Si–Si bond oxidation by H₂SO₅ in water at a SiH₂-Si edge site of the H-capped Si10 cage cluster modeling Si(100), 3 extra waters included explicitly, relative to the preassociated etchant at 1 M, single-step oxidation path; ωB97M-V/C-PCM//B3LYP-D4 (remark: this method missed its lab check); Gibbs energy of the reactant complex relative to the separated reactants (25 °C): 38.8 kJ/mol; Gibbs energy of the transition state relative to the separated reactants (2 Si-O bonds form, Si-Si breaks, O-O breaks and 2 H transfers, 25 °C): 164.6 kJ/mol; Gibbs energy of the product complex relative to the separated reactants (25 °C): -442.3 kJ/mol